Computed values

| Formula | Theory | Remark | Result |
|---|---|---|---|
| interface between LaH₂ and diamond(111) | r2SCAN with HSE06 band edges | this method failed its lab check | electron barrier 4.23 eV; hole barrier 1.07 eV |
| Fm-3m PbS(100) on P42/mnm MgSb2O6(100) | r2SCAN+rVV10 with HSE06 band edges | - | valence offset (film less substrate) 3.77 eV |
| AlB2-type YSi₂(10-10)/tetragonal BaSrTi₂O₆(110) [perovskite (100)] junction | r2SCAN+rVV10 | - | shortest distance across 1.81 Å; interface dipole 0.25 eV |
| HfO₂(010) [Pbca] on a 4H SiC(11-20) substrate | r2SCAN+rVV10 with HSE06 band edges | - | valence offset (film less substrate) -2.90 eV; conduction offset (film less substrate) -0.04 eV |
| Fm-3m Rh(100) on P4/nmm SnO(001) | r2SCAN+rVV10 | this method failed a lab check: work of separation | work of separation 2.70 J/m² |
| tetragonal TiH₂(101)/orthorhombic PbZrO₃(100) junction | r2SCAN+rVV10 | this method failed a lab check: work of separation | work of separation 0.78 J/m² |
| I-42d CdSnP2(101) on I-42d CdGeAs2(101), fit 2 | hybrid DFT (HSE06) | not checked against measurements | valence offset (film less substrate) -0.44 eV; conduction offset (film less substrate) 0.31 eV |
| CdTe₀.₁₂₅S₀.₈₇₅–Zn₀.₂₅Cd₀.₇₅S₀.₂₅Se₀.₇₅ heterointerface, (001) orientation, at the in-plane lattice constant of InP | HSE06 + SOC | - | electron barrier from the first layer into the second 0.069 eV; hole barrier from the first layer into the second -0.035 eV; theoretical first layer's gap 1.626 eV; theoretical second layer's gap 1.660 eV |
| Rh(111) on scheelite-structured CaMoO₄(001) | r2SCAN+rVV10 | this method failed a lab check: a work of adhesion's change between two substrates | work of separation 1.00 J/m²; work of adhesion (at most twice the metal's surface energy) 1.00 J/m²; contact angle 129 degrees |
| trigonal La₂O₃(0001)/rhombohedral InSe(0001) junction | r2SCAN+rVV10 | - | work of separation 0.42 J/m²; shortest distance across 3.37 Å; interface dipole 0.08 eV |
| interface between TiGe₂ and AlN(0001) | DFT (r2SCAN) | - | interface energy 1.20 J/m² |
| SiO₂(001) [P4₁2₁2]/tetragonal MoO₂(001) junction | r2SCAN+rVV10 | this method missed its lab check | static permittivity of the film's bulk crystal along the normal 3.85; electronic permittivity of the film's bulk crystal along the normal 2.24 |
| Pnma YAlO3(001) on Im-3m W(110) | r2SCAN+rVV10 | an idealized interface; this method failed its lab check | inverse interface capacitance with relaxed ions -0.7 m²/F; added equivalent oxide thickness with relaxed ions -0.2 Å |
| chalcopyrite MgGeP₂(110) on a tetragonal AgGaSe₂(110) substrate, lattice match 2 | r2SCAN+rVV10 | this method missed its lab check | valence offset (film less substrate) -0.14 eV; conduction offset (film less substrate) 0.72 eV |
| hexagonal Si₃N₄(10-10) on a tetragonal CuInS₂(110) substrate | r2SCAN+rVV10 with HSE06 band edges | - | valence offset (film less substrate) -1.18 eV; conduction offset (film less substrate) 3.42 eV |
| Fd-3m ZrW2(100) on I41/a BaMoO4(001) | r2SCAN+rVV10 | - | shortest distance across 2.05 Å; interface dipole 0.33 eV |
| cubic BP(110) on a tetragonal TmOI(001) substrate | r2SCAN+rVV10 with HSE06 band edges | 4f levels left out | valence offset (film less substrate) 0.39 eV; conduction offset (film less substrate) -1.67 eV |
| a-GaO₁.₂₉N₀.₁₄ gate dielectric on 4H-SiC | r2SCAN with hybrid band edges | a learned potential made the glass; this method failed a lab check: barrier for electrons | electron barrier -1.031 eV |
| P-6m2 TaN(11-20) on Pnma SrZnO2(001) | r2SCAN+rVV10 | this method failed a lab check: work of separation | work of separation 2.48 J/m² |
| NbSb on amorphous ZrO2 | r2SCAN with HSE06 band edges | a learned potential made the glass; doubtful | hole barrier 3.543 eV |
| tetragonal AgGaSe₂(110) on a tetragonal AgAlSe₂(110) substrate, lattice match 3 | r2SCAN+rVV10 | this method missed its lab check | valence offset (film less substrate) 0.26 eV; conduction offset (film less substrate) -0.69 eV |
| Mo(110) on β-YF3-structured YF₃(001) | r2SCAN+rVV10 | - | spacing 2.07 Å |
| TiNi on AlGaN2(10-10) | r2SCAN with HSE06 band edges | this method failed its lab check | electron barrier 1.80 eV; hole barrier 2.38 eV |
| a-Ti₀.₇Si₀.₃O₂ gate dielectric on InAlAs₂ | dielectric-dependent PBE0 | a learned potential made the glass; this method failed its lab check | theoretical insulator gap 5.901 eV |